Computed values

With DFT-r2SCAN, we obtain for a neutral S-on-B antisite in SrYBS4 (P21/m) (28-atom cell, from the pure elements) a formation energy of 4.0 eV.

With DFT-r2SCAN, we obtain for Rh_Ga× (5-fold site) in tetragonal AlGa3Rh4La2 (No. 115) (pure-element reservoirs, 30-atom supercell) a formation energy of 1.5 eV.

Calculations on In_Sb× (site 3 of 3) in trigonal Ga2In2PSb3 (No. 156) (pure-element reservoirs, 32-atom supercell) with DFT-r2SCAN (remark: doubtful) yield a formation energy of 1.2 eV.

With DFT-r2SCAN, we obtain for V_Hg× (site 1 of 4) in trigonal Hg2BeTe3 (No. 156) (pure-element reservoirs, 36-atom supercell) a formation energy of 0.9 eV.

With DFT-r2SCAN, we obtain for V_Ta× (site 1 of 7) in trigonal ordered Ta1.75Nb0.25N (No. 156) (pure-element reservoirs, 48-atom supercell) a formation energy of 2.3 eV.

Calculations on Ni_Pd× in tetragonal Ni2PdS4 (No. 141) (pure-element reservoirs, 28-atom supercell) with DFT (LDA) (remark: doubtful: it includes the strain energy of another functional's geometry) yield a formation energy of 0.0 eV.

Calculations on V_Pd× in tetragonal Al2CuPd (No. 123) (pure-element reservoirs, 32-atom supercell) with MACE-MPA-0 (machine-learned potential) yield a formation energy of 1.7 eV.

Calculations on a neutral U vacancy in AuCu3-type UPb3 (Pm-3m) (32-atom cell, U-rich) with TM (remark: not the ground state; doubtful: it includes the strain energy of another functional's geometry) yield a formation energy of -0.2 eV.

With DFT-r2SCAN, we obtain for a neutral Pd-on-Ge antisite in Sr2Pd3Ge (R-3m) (24-atom cell, from the pure elements) a formation energy of 0.0 eV.

Calculations on Co_Ir× in tetragonal CoIrTa4 (No. 124) (pure-element reservoirs, 24-atom supercell) with PET-OMat-S (machine-learned potential) yield a formation energy of 0.5 eV.

Calculations on a neutral Ga vacancy in ZrNi4Ga (F-43m) (24-atom cell, from the pure elements) with DFT-HSE06 (remark: doubtful: it includes the strain energy of another functional's geometry) yield a formation energy of 2.1 eV.

Calculations on V_Au× in orthorhombic AuPdRhZr (No. 47) (pure-element reservoirs, 32-atom supercell) with OFR2 (remark: doubtful: it includes the strain energy of another functional's geometry) yield a formation energy of 1.9 eV.

Calculations on O_i× in orthorhombic Zn6SSe5 (No. 25) (pure-element reservoirs, 24-atom supercell) with DFT-r2SCAN yield a formation energy of 0.1 eV.

With DFT-r2SCAN, we obtain for Y_Sn× (12-fold site) in tetragonal Sn3Y2Sb (No. 141) (pure-element reservoirs, 24-atom supercell) a formation energy of 1.1 eV.

Calculations on Cu_Al× (site 1 of 3) in orthorhombic Al4CuIr3La2 (No. 21) (pure-element reservoirs, 30-atom supercell) with DFT-HSE06 (remark: doubtful: it includes the strain energy of another functional's geometry) yield a formation energy of 1.5 eV.

With DFT (LDA), we obtain for V_Ta× in trigonal Al3Ru6Ta2Ti (No. 164) (pure-element reservoirs, 36-atom supercell) (remark: doubtful: it includes the strain energy of another functional's geometry) a formation energy of 5.7 eV.

Calculations on V_Nb× in monoclinic NbHfSeTe3 (No. 6) (pure-element reservoirs, 24-atom supercell) with r²SCAN+D3(BJ) yield a formation energy of 2.8 eV.

Calculations on V_C× (site 3 of 4) in monoclinic MoTa6C7 (No. 12) (pure-element reservoirs, 42-atom supercell) with DFT-r2SCAN yield a formation energy of 0.5 eV.

With DFT (LDA), we obtain for Hf_Sn× (site 1 of 3) in trigonal Sn3HfS4Se4 (No. 156) (pure-element reservoirs, 36-atom supercell) (remark: doubtful: it includes the strain energy of another functional's geometry) a formation energy of -2.8 eV.

Calculations on a neutral O interstitial in Sr2Au2Al (Fdd2) (30-atom cell, from the pure elements) with BLYP (remark: doubtful: it includes the strain energy of another functional's geometry) yield a formation energy of -5.0 eV.

Calculations on V_Au× (site 2 of 3) in monoclinic Au5Hf (No. 12) (36-site supercell, μ_Au at the Au-rich limit) with DFT-PBEsol yield a formation energy of 1.1 eV.

Calculations on a neutral O vacancy in Ca2BiO4 (Fd-3m) (56-atom cell, from the pure elements) with DFT-PBEsol (remark: doubtful: the cell isn't fully relaxed) yield a formation energy of 1.2 eV.

Calculations on V_Pd× (12-fold site) in tetragonal SnPd5Si (No. 123) (pure-element reservoirs, 28-atom supercell) with DFT-r2SCAN yield a formation energy of 1.2 eV.

Calculations on a neutral Cd vacancy (next to 4 S) in Cd5S2Se3 (I-4m2) (30-atom cell, from the pure elements) with DFT-r2SCAN yield a formation energy of 4.5 eV.

With DFT-PBEsol, we obtain for S_Ge× in rhombohedral Y8Ge3PS4 (No. 166) (pure-element reservoirs, 32-atom supercell) a formation energy of -2.7 eV.

With DFT-PBEsol, we obtain for a neutral Zr interstitial in Zr4NbN4 (I4/m) (36-atom cell, from the pure elements) a formation energy of 8.3 eV.

Calculations on Co_Mn× in tetragonal Al2CoIr2MnTi2 (No. 115) (pure-element reservoirs, 32-atom supercell) with MACE-MPA-0 (machine-learned potential) yield a formation energy of -0.3 eV.

With DFT-r2SCAN, we obtain for V_S× in orthorhombic Hg2Be2STe3 (No. 25) (pure-element reservoirs, 32-atom supercell) a formation energy of 1.5 eV.

Calculations on V_N× in cubic Ca2NH (No. 227) (pure-element reservoirs, 32-atom supercell) with SevenNet-0+D3(BJ) (machine-learned potential) yield a formation energy of 1.9 eV.

With DFT-HSE06, we obtain for S_Mo× in triclinic Mo2WSn2S10 (No. 1) (pure-element reservoirs, 30-atom supercell) (remark: doubtful: it includes the strain energy of another functional's geometry) a formation energy of 5.7 eV.

With DFT-r2SCAN, we obtain for V_As× (site 5 of 6) in trigonal ordered Ga0.5Al0.5As (No. 156) (pure-element reservoirs, 48-atom supercell) (remark: doubtful) a formation energy of 4.4 eV.

With PET-OMat-S (machine-learned potential), we obtain for Zn_Ag× in monoclinic Zn4Ag (No. 12) (30-site supercell, μ_Zn at the Zn-rich limit) a formation energy of 0.1 eV.